Simulation summary

gaseous ZrF4(NCMe) (name: (acetonitrile)tetrafluorozirconium) was studied in B2GP-PLYP-D3(BJ)//ωB97X-D3(BJ) (remark: not checked against measurements), where its vertical detachment energy (VDE) of the structurally rearranged anion equals 3.00 eV.
Within PBE0-D3(BJ)//ωB97X-D3(BJ), gaseous Cu(nacnac)(CNMe) (name: (N,N'-dimethyl-2,4-pentanediiminato)(methyl isocyanide)copper) (remark: not checked against measurements; the ion is at best metastable) is found to have a VDE (anion) of 0.62 eV.
Within PBE0-D3(BJ)//ωB97X-D3(BJ), gaseous CoCp(thf) (name: (cyclopentadienyl)(tetrahydrofuran)cobalt) (remark: not checked against measurements; the ion is at best metastable) is found to have a VDE (fragmented anion, loosely held together) of 1.24 eV.
gaseous Sn(OH)(iPr-amd) (name: (N,N'-diisopropylacetamidinato)(hydroxo)tin) was studied in PBE0-D3(BJ)//ωB97X-D3(BJ) (remark: not checked against measurements; the ion is at best metastable), where its VDE (anion) equals 0.89 eV.
Within ωB97M-V//ωB97X-D3(BJ), gaseous SeMe(OtBu) (name: (tert-butoxo)(methyl)selenium) (remark: not checked against measurements; spin-contaminated) is found to have a VDE (anion) of 2.06 eV.
gaseous CoCp(CO)(CNMe) (name: carbonyl(cyclopentadienyl)(methyl isocyanide)cobalt) was studied in B2GP-PLYP-D3(BJ)//ωB97X-D3(BJ) (remark: not checked against measurements), where its VDE (anion) equals 0.82 eV.
gaseous Ta(NtBu)(NH2) (name: amido(tert-butylimido)tantalum) was studied in CCSD(T)//ωB97X-D3(BJ) (remark: not checked against measurements), where its VDE (anion) equals 1.26 eV.